Simulation summary

Calculations on Zr2Sb2H in C2/m with r²SCAN+rVV10 yield a net moment of 0.0 μB/atom.

With r²SCAN, we obtain for Sn2NiPr3 in Pnma (remark: 4f moments left out; the magnetic order is undecided) a net moment of 0.2 μB/atom.